Computed values

Task: estimate the ωB97M-V/SMD//B3LYP-D4 result for the reaction of HF$_{2}$⁻(aq) with the low-k SiOCH model cluster Si(OSiH$_{3}$)$_{2}$(CH$_{3}$)-OSiH$_{3}$ that cleaves the Si–O bond (3 further explicit waters, etchant at 1 mol/L, associative path) (remark: this method missed its lab check).
Answer: Gibbs energy of the reactant complex relative to the separated reactants (25 °C) 31.2 kJ/mol, Gibbs energy of the first transition state relative to the separated reactants (Si-F forms, 25 °C) 61.1 kJ/mol, Gibbs energy of the intermediate relative to the separated reactants (adduct, 25 °C) 51.2 kJ/mol, Gibbs energy of the second transition state relative to the separated reactants (Si-O breaks and H transfer, 25 °C) 61.5 kJ/mol and Gibbs energy of the product complex relative to the separated reactants (25 °C) 32.2 kJ/mol

Task: estimate the ωB97M-V//ωB97X-D3(BJ) result for the gas-phase dissociative electron attachment e⁻ + ZrCpMe2 → ZrMe2⁻ + Cp (remark: not checked against measurements).
Answer: thermochemical threshold energy at 0 K 3.91 eV

Q: What does PBEsol on HSE06 geometries give for Mn on Ga's site in InGaZnO4 (P2/m) (Ga and Zn ordered in rows, charge 0, spin 2, about Cs symmetry, nucleus: In with 6 O at 2.15 to 2.27 Å, 3.66 Å from the atom with the most spin) (remark: the isotropic part lacks core polarization)?
A: The isotropic ¹¹⁵In hyperfine coupling a is 13.9 MHz and the axial ¹¹⁵In hyperfine coupling b (A∥ = a + 2b) is 0.85 MHz.

Task: estimate the HSE06 ΔSCF on r2SCAN+rVV10 geometries result for an F atom (in C4F5; bonded to C; F-C 1.36 Å; one of 4 alike) of reacted hexafluorobutadiene (split into C5H3F5 (with CH3 from the slab, with no bond to the surface) and F (on Si)) on SiO$_{2}$ (amorphous, Si-CH$_{3}$ coverage 4.1 nm⁻²) (coverage 0.69 per nm²) (remark: its lab check passed, but had no case like this; one small patch, and a learned potential made the glass; other products may be lower).
Answer: core-level F 1s binding energy (from the vacuum level of the adsorbate-free surface, calibrated to one measured line) 692.19 eV

Task: estimate the transition-state theory on RPBE//r2SCAN+rVV10 result for the reaction NH3(g) → NH2* + H* (dissociative adsorption) at two neighbouring top atoms (bare Si and bare Si) on otherwise H-covered Si(111) (1.15 nm² cell) (remark: r2SCAN+rVV10 missed its lab check on barriers).
Answer: log10 of the rate constant of crossing the barrier in s⁻¹ (from the adsorbed state, 400 °C) 10.2, log10 of the rate constant of crossing the barrier in s⁻¹ (from the adsorbed state, 600 °C) 10.7, log10 of the rate constant of crossing the barrier in s⁻¹ (from the adsorbed state, 800 °C) 11.1 and log10 of the rate constant of crossing the barrier in s⁻¹ (from the adsorbed state, 1000 °C) 11.4

Q: What does LC-ωPBE-D3(BJ)/SMD//B3LYP-D4 give for the reaction of NH$_{2}$O⁻(aq) with the low-k SiOCH model cluster SiF$_{3}$-CH$_{3}$ that cleaves the Si–C bond (3 further explicit waters, etchant at 1 mol/L, associative path) (remark: this method missed its lab check)?
A: The Gibbs energy of the product complex relative to the separated reactants (25 °C) is -140.3 kJ/mol.

Q: What does LAK on r2SCAN geometries give for a Ga atom (neighbours O at 1.88, 1.91, 1.95, 1.95 and 2.06 Å; nearest metal Ga at 2.87 Å; 3.17 Å from the defect) at interstitial H (charge 0; as unbonded H; nearest metals Ga at 2.6 Å, Ga at 2.9 Å, Ga at 2.9 Å, Ga at 2.9 Å and Ga at 3.0 Å) in amorphous Ga2O3 (remark: a learned potential made the glass; the structure isn't a minimum in HSE06; the isotropic part lacks core polarization; this form is never the stable one in HSE06)?
A: The isotropic ⁶⁹Ga hyperfine coupling is -12.4 MHz, the principal ⁶⁹Ga hyperfine value (smallest in size) is -11.6 MHz, the principal ⁶⁹Ga hyperfine value (middle in size) is -12.6 MHz and the principal ⁶⁹Ga hyperfine value (largest in size) is -13.0 MHz.

Q: What does ωB97M-V//ωB97X-D3(BJ) give for gaseous PdOBr⁻ (triplet, anion of: bromooxopalladium) (remark: the singlet is spin-contaminated, so the true gap is probably about twice this)?
A: The electronic energy of the singlet relative to the triplet is 0.29 eV.

Task: estimate the LDA result for antipolar o-ZrO$_{2}$ (Pbca) with 6.25% Sc cation substitution compensated by 1.56% vacancies on the O sublattice (clamped to the polar phase's (001) plane at -2% biaxial strain, in its own lowest orientation, one quasi-random Zr30Sc2O63 cell) (remark: not checked against measurements).
Answer: energy relative to the polar Pca21 film -41.4 meV per formula unit

Q: What does r²SCAN give for an unsupported 4.98-nm-thick nanosheet with (111) faces, made of Ag (Fm$\bar{3}$m) (21 atomic layers, 300 K, current along [10-1]) (remark: not checked against measurements)?
A: The ballistic conductance per width (Fermi level shifted by -0.2 eV) is 56.3 G₀/nm, the ballistic conductance per width (Fermi level shifted by -0.1 eV) is 56.6 G₀/nm, the ballistic conductance per width (Fermi level shifted by +0.1 eV) is 57.7 G₀/nm and the ballistic conductance per width (Fermi level shifted by +0.2 eV) is 58.1 G₀/nm.

Task: estimate the ωB97M-V/SMD//B3LYP-D4 result for the first transition state in the aqueous cleavage of the Al-O bond of [Al(OH)3-OSi(OH)3]⁻ (a cluster model of a silicate of Al) by H3PO4 (3 further explicit waters, etchant at 1 mol/L, a path on which the metal first binds the new group; at this point: Al-O forms).
Answer: Al-O Wiberg bond order (bond to the leaving group) 0.57, intrinsic atomic orbital charge on the central Al 1.50 e, intrinsic atomic orbital charge on the leaving O -1.07 e and Al-O Wiberg bond order (forming bond) 0.15

Q: What does dielectric-dependent range-separated hybrid r2SCAN give for Sn_S defect in a free-standing 2H-WS$_{2}$ monolayer (remark: such values missed their lab check)?
A: The transition level above valence band (+1/0) is 0.64 eV, the transition level below conduction band (+1/0) is 2.29 eV, the transition level relative to the vacuum level (+1/0) is -5.79 eV, the transition level above valence band (0/-1) is 1.89 eV, the transition level below conduction band (0/-1) is 1.04 eV and the transition level relative to the vacuum level (0/-1) is -4.54 eV.

Q: What does PBEsol + defect scattering theory give for a substitutional F impurity at the Si site (F$_{Si}$) in VSi$_{2}$ (P6$_{2}$22) (remark: not checked against measurements; only the initial slope, as a whole at.% may add far less; another form has nearly the same energy)?
A: The residual resistivity in the dilute limit (averaged over directions) is 59.9 μΩ cm per at.%.

Task: estimate the ωB97M-V/C-PCM//B3LYP-D4 result for the aqueous cleavage of the Si-O bond of SiF3-OB(OH)3⁻ (a cluster model of borosilicate glass) by HF with H3O⁺ (3 further explicit waters, etchant at 1 mol/L, its parts already together, associative path) (remark: this method missed its lab check; in ωB97M-V/SMD it lies below a neighboring minimum, so is no barrier from that side).
Answer: Gibbs energy of the second transition state relative to the separated reactants (H transfer, 25 °C) -46.9 kJ/mol

Q: What does RPBE give for a single platinum adatom at a close-packed step of Cu(100) (remark: the same calculation in r2SCAN+rVV10 missed its lab check on barriers)?
A: The hopping barrier on the upper terrace is 0.913 eV, the hopping barrier along the step's foot is 0.439 eV, the barrier for descending the step by a hop, from its upper edge is 1.321 eV, the Ehrlich-Schwoebel barrier by a hop (descent saddle less terrace saddle) is 0.389 eV, the barrier for descending the step by exchange, from its upper edge is 0.558 eV and the Ehrlich-Schwoebel barrier by exchange (descent saddle less terrace saddle) is -0.373 eV.

Q: What does PBE0-D3(BJ)//ωB97X-D3(BJ) give for the gas-phase dissociation ZnMe(OAc) → ZnMe + OAc (remark: not checked against measurements)?
A: The bond dissociation energy at 0 K is 4.31 eV.